## bare a-Al2O3, surface O atom (bonded to Al, and to C of the adsorbate; 0.6 Å above the adsorbate-free surface's top heavy atom) beside reacted CF2 (split into CF (on Al and O) and F (on Al)), θ = 0.90 nm⁻²
r2SCAN on r2SCAN+rVV10 geometries results
remark: one small patch, and a learned potential made the glass; other products may be lower; less sure, as electrons probably drifted into a level that the hole pulls down
Bader charge of O (with the core hole, counting its charge): -0.74 e

## aqueous cleavage of the Si-O bond of SiF3-OAl(OH)3⁻ (a cluster model of a silicate of Al) by F⁻, associative attack at 1 molar etchant, with 3 more water molecules included explicitly
ωB97M-V/SMD//B3LYP-D4 results
remark: this method missed its lab check; continuum solvation is poor at so high a charge; includes the metal's uptake of water; the metal may hold too few waters; forms with a further bridge, which can be much lower, were left out
electronic energy of the reactant complex relative to the separated reactants: -44.3 kJ/mol
electronic energy of the first transition state relative to the separated reactants (Si-F forms): -38.6 kJ/mol
electronic energy of the first intermediate relative to the separated reactants (adduct): -85.2 kJ/mol
electronic energy of the second transition state relative to the separated reactants (Si-O forms): -54.9 kJ/mol
electronic energy of the second intermediate relative to the separated reactants (adduct): -62.1 kJ/mol
electronic energy of the third transition state relative to the separated reactants (2 H transfers): -27.3 kJ/mol